First-principles data

According to PET-OMat-S (machine-learned potential), a neutral indium-on-lanthanum antisite (In<sub>La</sub>) in LaAuIn<sub>5</sub> in P4/mmm (28-atom cell, from the pure elements) has a defect formation energy of 2.56 eV.
According to r²SCAN, a neutral vacancy on the fluorine sublattice (V<sub>F</sub>) in LiBrF<sub>4</sub> in I-4 (48-atom cell, from the pure elements) has a defect formation energy of 2.44 eV.
According to LDA, a neutral Sc vacancy (6-fold site) in Sc3C2Sb in P63/mmc (36-atom cell, from the pure elements) (remark: doubtful: it includes the strain energy of another functional's geometry) has a defect formation energy of 8.63 eV.
At the GGA-PBEsol level, a neutral germanium-on-selenium antisite (Ge<sub>Se</sub>) (site 1 of 3) in Ge<sub>6</sub>SSe<sub>3</sub>Te<sub>2</sub> in P1 (36-atom cell, from the pure elements) shows a defect formation energy of 1.49 eV.
According to r²SCAN, neutral interstitial selenium (Se<sub>i</sub>) in ordered Hg<sub>0.5</sub>Zn<sub>0.5</sub>Se in Pmn2<sub>1</sub> (32-atom cell, from the pure elements) has a defect formation energy of 1.64 eV.
According to rev-vdW-DF2, a neutral Cd vacancy (next to 4 Te) in Cd3Hg2SeTe4 in R3m (40-atom cell, from the pure elements) (remark: doubtful: it includes the strain energy of another functional's geometry) has a defect formation energy of 1.93 eV.
At the r²SCAN level, a neutral vacancy on the aluminum sublattice (V<sub>Al</sub>) (next to 2 Al, 4 As and 2 Sb) in ordered AlAs<sub>0.5</sub>Sb<sub>0.5</sub> in Cm (32-atom cell, from the pure elements) (remark: doubtful: it includes the strain energy of another functional's geometry) shows a defect formation energy of 0.68 eV.
According to HSE, a neutral Y vacancy (next to 2 Ga, 6 Rh and 6 Y) in Y6Rh5Ga in C2/m (24-atom cell, from the pure elements) (remark: doubtful: it includes the strain energy of another functional's geometry) has a defect formation energy of 1.73 eV.